First-principles data

bare Cu(111) vs. a-SiO2 (4.1 OH/nm²), initial uptake of (cyclopentadienyl)tris(dimethylamido)hafnium after the inhibitor (dimethylamino)trimethylsilane (100 Pa; a layer with a one-molecule gap in each cell wherever it stays), precursor pressure of 10 Pa by transition-state theory on optB88-vdW//r2SCAN+rVV10 (no better than guessing on published processes) (remark: r2SCAN+rVV10 missed its lab check on sticking probabilities; first steps on ideal surfaces, not a film's selectivity; one patch of a glass that a learned potential made; the slab has a lower form; this approach missed its lab check on selectivity; uptake on Cu(111) may be too high; uptake on SiO2 is rough) => log10(R_Cu(111)/R_SiO2) for uptake at 150 °C -0.1, log10(R_Cu(111)/R_SiO2) for uptake at 250 °C -0.2